Computed values

We ran DFT-r2SCAN on MnHg2Te3 (Cm) and found that its calculated band gap is 0.52 eV.

When rhombohedral YAlO3 (yttrium orthoaluminate) (R32) (-1% biaxial strain in the (0001) plane) is calculated with DFT-r2SCAN, the unit-cell parameter a is 5.294 Å, the lattice constant c is 13.90 Å, the volumetric mass density is 4.838 g/cm^3, the mean NN distance is 1.998 Å, the min. Y–1NN distance is 2.130 Å and the maximum first-shell Y–neighbour separation r_max is 2.383 Å. As measured, unstrained YAlO3 (perovskite, Pnma) has a density of 5.35 g/cm³ (from unit-cell volume).

We ran PBE+U on Sr2CaMn4O8 (Cmmm) and found that its largest on-site spin moment is 4.250 μ_B.

We ran DFT-PBEsol on tetragonal Hf2Ti2VN5 (I4/mmm) (at 4 GPa) and found that its unit-cell parameter a is 3.049 Å, its lattice constant c is 21.43 Å, its volumetric mass density is 9.564 g/cm^3, its mean NN distance is 2.067 Å, its min. Hf–1NN distance is 2.144 Å and its maximum first-shell Hf–neighbour separation r_max is 2.304 Å.